Calculated properties

CaAgSb [P63mc], (10-10) surface, ending in half a plane of Ca over AgSb, from the bulk band edges by r2SCAN+rVV10 => electron affinity 1.69 eV
CaCO3(001) slab [#2], O-terminated, with O and CaC beneath, from the bulk band edges by r2SCAN => electron affinity 1.06 eV
LiGeTaO5(11-2) slab [#15], O-terminated, with O and Li beneath, from the bulk band edges by r2SCAN => electron affinity 3.56 eV
ordered ZnSe0.2S0.8(001) slab [#119], terminated by half a plane of Zn, with S, Zn, S, Zn and Se beneath, from the bulk band edges by HSE06 => electron affinity 3.03 eV
pseudowollastonite-type SrGeO3 [C2/c], (11-1) surface, ending in O over GeO, O and 2 Sr, from the bulk band edges by r2SCAN => electron affinity 3.03 eV
ordered Mg0.75Zn0.25O(010) slab [#47], MgZnO2-terminated, with Mg2O2 beneath, from the bulk band edges by r2SCAN => electron affinity 1.33 eV
YNiSb(100) slab [#216], terminated by half a plane of Ni, with YSb beneath, from the bulk band edges by r2SCAN => electron affinity 3.30 eV
zinc-blende AlP(110) slab [#216], AlP-terminated, with AlP beneath, from the bulk band edges by HSE06 => electron affinity 3.91 eV
half-Heusler ScPdSb(100) slab, ScSb-terminated, with Pd beneath, from the bulk band edges by HSE06 => electron affinity 3.28 eV
DyAl3Cl12 [P3112], (10-10) surface, ending in 2 Cl over 2 Cl (out of DyCl2), 2 Al, 2 Cl, 2 Cl, 2 Cl and Dy2Cl6, from the bulk band edges by HSE06 (remark: 4f levels left out) => electron affinity 3.63 eV
Li2CoGeS4(011) slab [#7], terminated by half a plane of Li, with LiS beneath, from the bulk band edges by r2SCAN => electron affinity 4.14 eV
TlAl(SO4)2 [P-3m1], (01-14) surface, ending in 2 O over O, from the bulk band edges by r2SCAN => electron affinity 1.38 eV
β-CdP2(101) slab [#96], CdP-terminated, with P beneath, from the bulk band edges by HSE06 => electron affinity 3.37 eV
BaVO2(AsO4) [#14], (010) face, O-terminated, with Ba beneath, from the bulk band edges by HSE06 => electron affinity 3.41 eV
NiSi3P4(110) slab [#121], NiSiP2-terminated, with Si2P2 beneath, from the bulk band edges by HSE06 => electron affinity 4.76 eV
delafossite AgRhO2(01-12) slab, O-terminated, with AgRh beneath, from the bulk band edges by r2SCAN => electron affinity 4.11 eV
Bi6IrO12 [R-3], (11-20) surface, ending in Bi over O and BiO, from the bulk band edges by r2SCAN => electron affinity 3.94 eV
Ca2NF(210) slab [#227], Ca-terminated, with Ca2N2F2 beneath, from the bulk band edges by HSE06 => electron affinity 0.29 eV
Sc2Te3(001) slab [#70], ScTe2-terminated, with Sc2Te2 beneath, from the bulk band edges by r2SCAN+rVV10 => electron affinity 4.65 eV
Ir4Ge5 [P-4c2], (104) surface, ending in Ge over Ge and Ge, from the bulk band edges by r2SCAN => electron affinity 4.46 eV
Bi4SiTe7 [P-3m1], (0001) surface, ending in Te over Bi and Te, from the bulk band edges by HSE06 => electron affinity 4.20 eV
Ca2HfSnN4 [P2/m], (10-1) surface, ending in N over CaSn, from the bulk band edges by HSE06 => electron affinity 1.98 eV
MgGeP2 [I-42d], (101) surface, ending in half a plane of P over Mg, from the bulk band edges by r2SCAN => electron affinity 3.18 eV
wurtzite-stannite Cu2ZnSnS4(210) slab, Cu2ZnSnS4-terminated, with Cu2ZnSnS4 beneath, from the bulk band edges by HSE06 => electron affinity 4.65 eV
Na2O2(11-20) slab [#189], terminated by 2 Na, with Na and 6 O beneath, from the bulk band edges by r2SCAN => electron affinity 0.16 eV
MgFeCrO4(001) slab [#74], terminated by half a plane of Mg, with 2 O beneath, from the bulk band edges by HSE06 => electron affinity 3.08 eV
NaCrF6 [Pnma], (101) surface, ending in F over 2 F and Na2Cr, from the bulk band edges by r2SCAN+U => electron affinity 7.64 eV
Y4GeO8 [Pnma], (100) surface, ending in 2 O over Y and Ge, from the bulk band edges by r2SCAN => electron affinity 1.96 eV
CaSi2O5(011) slab [#2], Si-terminated, with O beneath, from the bulk band edges by HSE06 => electron affinity 0.81 eV
ordered GaSb0.75As0.25(210) slab [#215], terminated by half a plane of SbAs, with Ga beneath, from the bulk band edges by HSE06 => electron affinity 4.38 eV
C4H14CdCl4N2(011) slab [#14], Cl-terminated, with Cd2Cl2 beneath, from the bulk band edges by HSE06 => electron affinity 3.20 eV
Ag2CuVTe4(111) slab [#111], Ag2Cu-terminated, with 3 Te beneath, from the bulk band edges by r2SCAN+rVV10 => electron affinity 4.95 eV